Calculated properties

PtAuAl4 [P4/mmm]; r2SCAN, for the best-conducting or the mean polarisation; lowest plasmon excitation energy (polarization-averaged or polarized along the best-conducting direction): 2.76 eV
Ba3SrSi4 [Pmm2]; r2SCAN, for the best-conducting or the mean polarisation (remark: above a zero of ε1 at 0.53 eV that is too damped to count); lowest plasmon excitation energy (polarization-averaged or polarized along the best-conducting direction): 10.86 eV
CaY3Sc4Te8 [R-3m]; r2SCAN, for the best-conducting or the mean polarisation (remark: above a zero of ε1 at 2.03 eV that is too damped to count); lowest plasmon excitation energy (polarization-averaged or polarized along the best-conducting direction): 16.05 eV
MnPtGe [Pnma], wavelength: 633, thickness: 10; r2SCAN, for the best-conducting or the mean polarisation (remark: above a zero of ε1 at 2.28 eV that is too damped to count); lowest plasmon excitation energy (polarization-averaged or polarized along the best-conducting direction): 16.43 eV
Y3N2 [Pnma]; r2SCAN, for the best-conducting or the mean polarisation (remark: above a zero of ε1 at 2.22 eV that is too damped to count); lowest plasmon excitation energy (polarization-averaged or polarized along the best-conducting direction): 12.42 eV
D022 TiAl3; r2SCAN, for the best-conducting or the mean polarisation (remark: above a zero of ε1 at 0.97 eV that is too damped to count); lowest plasmon excitation energy (polarization-averaged or polarized along the best-conducting direction): 16.69 eV
Y4BiPdTe3 [R3m]; r2SCAN+rVV10, for the best-conducting or the mean polarisation (remark: above a zero of ε1 at 1.53 eV that is too damped to count); lowest plasmon excitation energy (polarization-averaged or polarized along the best-conducting direction): 14.76 eV
Ca5Sm2Rh [R-3m], wavelength: 633, thickness: 10; PBEsol, for the best-conducting or the mean polarisation; lowest plasmon excitation energy (polarization-averaged or polarized along the best-conducting direction): 9.48 eV
CsNdCuTe3 [R3m]; r2SCAN, for the best-conducting or the mean polarisation; lowest plasmon excitation energy (polarization-averaged or polarized along the best-conducting direction): 1.15 eV
K12TaO6 [R-3]; r2SCAN, for the best-conducting or the mean polarisation; lowest plasmon excitation energy (polarization-averaged or polarized along the best-conducting direction): 1.97 eV
SrCaVMoO6 [P21], wavelength: 633, thickness: 10; r2SCAN, for the best-conducting or the mean polarisation; lowest plasmon excitation energy (polarization-averaged or polarized along the best-conducting direction): 1.97 eV
CaHf2N3 [Pnma]; r2SCAN, for the best-conducting or the mean polarisation; lowest plasmon excitation energy (polarization-averaged or polarized along the best-conducting direction): 2.14 eV
LiHfS2 [Fd-3m]; r2SCAN, for the best-conducting or the mean polarisation; lowest plasmon excitation energy (polarization-averaged or polarized along the best-conducting direction): 1.93 eV
Ta3SiN4 [Pm-3m]; r2SCAN, for the best-conducting or the mean polarisation (remark: above a zero of ε1 at 5.00 eV that is too damped to count); lowest plasmon excitation energy (polarization-averaged or polarized along the best-conducting direction): 21.76 eV
La3Al2I4 [P3m1]; r2SCAN, for the best-conducting or the mean polarisation (remark: above a zero of ε1 at 0.61 eV that is too damped to count); lowest plasmon excitation energy (polarization-averaged or polarized along the best-conducting direction): 13.89 eV
La2Cd17 [R-3m]; r2SCAN, for the best-conducting or the mean polarisation; lowest plasmon excitation energy (polarization-averaged or polarized along the best-conducting direction): 8.68 eV
Ba2TaO4 [P4/mmm]; r2SCAN, for the best-conducting or the mean polarisation; lowest plasmon excitation energy (polarization-averaged or polarized along the best-conducting direction): 1.98 eV
Y2NBr2 [P-3m1]; r2SCAN, for the best-conducting or the mean polarisation (remark: above a zero of ε1 at 1.84 eV that is too damped to count); lowest plasmon excitation energy (polarization-averaged or polarized along the best-conducting direction): 11.70 eV
SrMg3Ga2 [P6/mmm]; r2SCAN, for the best-conducting or the mean polarisation; lowest plasmon excitation energy (polarization-averaged or polarized along the best-conducting direction): 11.38 eV
AlTi4Si2N8 [P63mc]; r2SCAN, for the best-conducting or the mean polarisation; lowest plasmon excitation energy (polarization-averaged or polarized along the best-conducting direction): 1.90 eV
In3SbTe2 [Immm]; r2SCAN+rVV10, for the best-conducting or the mean polarisation (remark: above a zero of ε1 at 1.39 eV that is too damped to count); lowest plasmon excitation energy (polarization-averaged or polarized along the best-conducting direction): 14.10 eV
Mg2ScS3 [P63/mmc]; r2SCAN+rVV10, for the best-conducting or the mean polarisation (remark: above a zero of ε1 at 0.36 eV that is too damped to count); lowest plasmon excitation energy (polarization-averaged or polarized along the best-conducting direction): 1.52 eV
Ca2LaY5Te8 [C2/m]; r2SCAN+rVV10, for the best-conducting or the mean polarisation (remark: above a zero of ε1 at 1.96 eV that is too damped to count); lowest plasmon excitation energy (polarization-averaged or polarized along the best-conducting direction): 15.46 eV
LaZrN2 [Fd-3m]; r2SCAN, for the best-conducting or the mean polarisation; lowest plasmon excitation energy (polarization-averaged or polarized along the best-conducting direction): 2.08 eV
Ti2O2N [Pmmn]; r2SCAN, for the best-conducting or the mean polarisation (remark: above a zero of ε1 at 2.03 eV that is too damped to count); lowest plasmon excitation energy (polarization-averaged or polarized along the best-conducting direction): 12.20 eV
Hf2Zr3N4 [P-3m1]; r2SCAN, for the best-conducting or the mean polarisation (remark: above a zero of ε1 at 3.23 eV that is too damped to count); lowest plasmon excitation energy (polarization-averaged or polarized along the best-conducting direction): 16.28 eV
Sn3TaO8 [Immm], wavelength: 633, thickness: 10; r2SCAN, for the best-conducting or the mean polarisation (remark: above a zero of ε1 at 0.31 eV that is too damped to count); lowest plasmon excitation energy (polarization-averaged or polarized along the best-conducting direction): 16.46 eV
Ti4Ge2N7 [R-3m]; r2SCAN, for the best-conducting or the mean polarisation; lowest plasmon excitation energy (polarization-averaged or polarized along the best-conducting direction): 1.85 eV
Na3Mo4O12 [Im-3]; r2SCAN, for the best-conducting or the mean polarisation; lowest plasmon excitation energy (polarization-averaged or polarized along the best-conducting direction): 2.01 eV
Sc2Si3 [P6/mmm]; r2SCAN, for the best-conducting or the mean polarisation (remark: above a zero of ε1 at 1.10 eV that is too damped to count); lowest plasmon excitation energy (polarization-averaged or polarized along the best-conducting direction): 16.71 eV
Cu2Zn3Se5 [R3m]; r2SCAN, for the best-conducting or the mean polarisation; lowest plasmon excitation energy (polarization-averaged or polarized along the best-conducting direction): 1.70 eV
RhO2 [P42/mnm]; r2SCAN, for the best-conducting or the mean polarisation (remark: above a zero of ε1 at 0.95 eV that is too damped to count); lowest plasmon excitation energy (polarization-averaged or polarized along the best-conducting direction): 10.09 eV